DFT results

Compound, Case, Theory, Remark, E_a from the adsorbed reactant [eV], "Transition-state level on the energy profile, with the gas-phase reactant as zero [eV]", "Change in transition-state energy from the clean surface, with both energies relative to the gas [eV]"
reaction Rh(acac)(CO)2* → Rh(acac)(CO)* + CO* on Rh(111) precovered with 3.8 CO per nm², "1.57 nm² cell, acac: acetylacetonate", rev-vdW-DF2, this method missed its lab check on clean surfaces' barriers, 0.33, -3.17, -0.14